Task: estimate the SevenNet-l3i5 (machine-learned potential) result for CoPtSi in P63/mmc.
Answer: K0 273 GPa

Task: estimate the r²SCAN result for Nb₂In in I4/mmm.
Answer: K0 141 GPa

Task: estimate the r²SCAN result for Cd3Mg2STe4 in Cm.
Answer: K0 42 GPa

Task: estimate the PBEsol result for Nb₂CSb MAX phase.
Answer: K0 190 GPa

Q: What does PBEsol give for InB₃SbAs₃ in P1?
A: The K0 is 94 GPa.

Task: estimate the LDA result for Sr₂AsBr in R3̄m.
Answer: K0 38 GPa

Task: estimate the rVV10 result for Nb₂ReS₆ in Cm.
Answer: K0 55 GPa

Q: What does MACE-MPA-0 (machine-learned potential) give for Sr₄Hf₃O₁₀ in I4/mmm?
A: The K0 is 144 GPa.

Task: estimate the HSE06 result for RbAlAsH in P6₃mc.
Answer: K0 36 GPa

Task: estimate the PET-OMat-S (machine-learned potential) result for WRuCoAl₉ in R3.
Answer: K0 133 GPa

Task: estimate the PET-OMat-S (machine-learned potential) result for FePbTeO₆ in P3̄1c (remark: doubtful: it relaxed to a cell whose proportions differ from the given one's by over 8%).
Answer: K0 91 GPa

Task: estimate the MACE-MPA-0 (machine-learned potential) result for OsInO₄ in P2₁/c.
Answer: K0 170 GPa

Q: What does HSE06 give for NiMn2NbO6 in P1?
A: The K0 is 168 GPa.

Task: estimate the CHGNet 0.3.0 (machine-learned potential) result for Tl₂FeFCl₃ in Immm (remark: not the ground state).
Answer: K0 15 GPa

Q: What does SevenNet-0 (machine-learned potential) give for TaAs in Cmcm?
A: The K0 is 183 GPa.

Task: estimate the HISS result for MoB₄ in Immm.
Answer: K0 311 GPa

Task: estimate the PBEsol result for LiC2Se2 in C2/m.
Answer: K0 17 GPa

Task: estimate the PET-OMAD-S (machine-learned potential) result for ordered Sr₂Cu₃Al₀.₅Ga₀.₅ in Fmm2.
Answer: K0 48 GPa

Q: What does r²SCAN give for Ti2FeIr2PdZn2 in P-4m2?
A: The K0 is 215 GPa.

Q: What does r²SCAN give for ordered CaS₀.₅Se₀.₅ in I4̄2d?
A: The K0 is 38 GPa.

Task: estimate the MACE-MPA-0 (machine-learned potential) result for ZrRu₂Si₃ in I4/mmm.
Answer: K0 142 GPa

Q: What does PBEsol give for Ba₂SrS₃ in P3̄m1?
A: The K0 is 48 GPa.

Q: What does r²SCAN give for Heusler LuNi₂Sn in Fm3̄m?
A: The K0 is 132 GPa.

Q: What does MACE-MPA-0 (machine-learned potential) give for Ga4B3As7 in R3?
A: The K0 is 76 GPa.